Computed values

DFT (PBEsol) predicts that Au_Rh in YRh2Si2 [I4/mmm] (sublattice concentration 1/10) has a DOS within ~0.4 eV of E_F of 0.461 states/eV per atom.
DFT (PBEsol) gives the corundum-type indium oxide (0001) surface (4.9 Å thick film) an EA of 4.44 eV. As measured, In2O3 (Ia-3) has an electron affinity of 4.45 eV.
SCAN predicts that the (10-10) surface of wurtzite AlN [P63mc] (10.8 Å film) has an EA of 2.81 eV. When AlN (P63mc) is measured, the electron affinity is 1.9 eV.
PET-OMAD-S (machine-learned potential) gives a neutral S interstitial in CuRh2S4 [I41/amd] (28-atom cell, from the pure elements) a ΔE_f of 1.83 eV.
r2SCAN+D3(BJ) predicts that the (11-20) surface of ScInAl2N4 [P3m1] (5.0 Å film) has a theoretical E_gap of 1.50 eV.
r2SCAN meta-GGA predicts that SnSi5C4Ge2 [P3m1] (remark: doubtful: it includes the strain energy of another functional's geometry) has an enthalpy of formation of 0.32 eV per atom.
MACE-MPA-0 (machine-learned potential) gives neutral P_i in Li4BaP2 [I4_1/amd] (28-atom simulation cell, with respect to the elemental phases) a ΔE_f of 0.37 eV.
DFT-LDA gives the NiFe (10-10) surface [R-3m] (3.6 Å thick film) (remark: doubtful: it includes the strain energy of another functional's geometry) a specific surface energy of 3.18 J/m2.
MACE-MPA-0 (machine-learned potential) gives ZrPbSi3Ge5 [Imm2] a volume per atom of 24.8 Å^3/atom.
r2SCAN meta-GGA predicts that 1T-tantalum diselenide has a DOS within ~0.4 eV of E_F of 0.447 states/eV per atom.
PET-OMat-S (machine-learned potential) gives the HfTiCo2Sb2 (11-20) surface [R3m] (6.3 Å thick film) a specific surface energy of 1.70 J/m2.
PBE+D2 predicts that a (10-10) film of ruthenium (slab thickness of about 9 Å) has a workfunction of 4.76 eV.
DFT-LDA predicts that the Mg2CdHg2S5 (100) surface [I-4m2] (6.1 Å thick film) (remark: doubtful: the cells may differ in a second way, such as a distortion that only some of them made, so their differences needn't come from the stated change) has a specific surface energy of 0.55 J/m2.
PET-OMat-S (machine-learned potential) predicts that Sb substituting for Se in defect chalcopyrite HgGa2Se4 [I-4] (1 in 20) has a ΔE_sub of 1.62 eV.
RPBE gives the SnSi2Ge3 (100) surface [I-4m2] (film thickness: 6.1 Å, termination: H) (remark: doubtful: it includes the strain energy of another functional's geometry) a γ (relative to bulk and molecular H2) of 0.147 J/m2.
DFT (PBE) gives Hg2Zn3Te2SSe2 [Cm] an a-axis lattice constant of 7.381 Å, a b of 4.280 Å, a lattice parameter c of 17.87 Å, a mass density of 6.191 g/cm^3, a nearest-neighbor distance averaged over all atoms of 2.542 Å and an avg. distance from S to its 4 NNs of 2.494 Å.
MACE-MPA-0+D3(BJ) (machine-learned potential) predicts that a sheet of Bi2InSbTe6 [Pm] (2 layers) has a cleavage energy E_cl of 0.48 J/m2.
DFT-LDA gives a (0001) film of silicon nitride (slab thickness of about 7 Å) an EA of 4.08 eV.
r2SCAN meta-GGA gives Cd5HgS3Te3 [P3m1] an enthalpy of formation of -0.54 eV per atom.
r2SCAN meta-GGA gives the (111) surface of NiCu2 [Fm-3m] (19.0 Å film) a workfunction of 5.00 eV.
DFT (PBEsol) predicts that Pb_Al (site 1 of 3) in Al3GaO6 [Cm] (sublattice concentration 1/9) has a ΔE_sub of 6.92 eV.
r2SCAN+rVV10 gives a neutral Sc vacancy (site 3 of 4) in GaSc2N3 [P3m1] (36-atom cell, from the pure elements) (remark: doubtful: it includes the strain energy of another functional's geometry) a ΔE_f of 10.53 eV.
DFT-LDA gives palladium [Fm-3m] (remark: doubtful) a DOS within ~0.4 eV of E_F of 1.650 states/eV per atom.
DFT (PBEsol) gives Si substituting for B (site 2 of 4) in InAlB4N6 [Cm] (1 in 12) (remark: doubtful) a net magnetic moment of the simulation cell (spin only) of 0.994 Bohr magnetons.
r2SCAN+rVV10 predicts that neutral W_i in W2Mo2S5Se3 [P3m1] (calculated in a cell of 48 atoms) has a displacement d_max of the most displaced host atom of 3.177 Å.
SevenNet-l3i5 (machine-learned potential) predicts that scandium(III) selenide [Pnma] has a volume per atom of 21.4 Å^3/atom.
DFT (PBE) predicts that the (100) surface of Mo2Ga5 [P4/mbm] (9.1 Å film) has a workfunction of 4.41 eV.
DFT (PBE) predicts that Hf_Ba in BaCuZnAs2 [I-4m2] (sublattice concentration 1/5) has a ΔE_sub of 1.56 eV.
DFT-LDA gives Si substituting for As in In2PAs [R-3m] (14.3% Si) a DOS within ~0.4 eV of E_F of 0.482 states/eV per atom.
DFT (PBEsol) predicts that CsRbSCl6 [F-43m] has a theoretical maximum bandgap in the neighbourhood of the Fermi energy of 2.204 eV and a theoretical HOMO-LUMO energy gap ΔE_HL of 2.204 eV.
r2SCAN meta-GGA predicts that neutral V_Li in LiYHfZr [P3m1] (calculated in a cell of 36 atoms) has a DOS within ~0.4 eV of E_F of 1.049 states/eV per atom.
DFT (PBE) gives neutral Sb_Al (next to 4 Sb) in Ga3Al2As2Sb3 [Cm] (30-atom simulation cell, with respect to the elemental phases) (remark: doubtful: it includes the strain energy of another functional's geometry) a ΔE_f of 2.22 eV.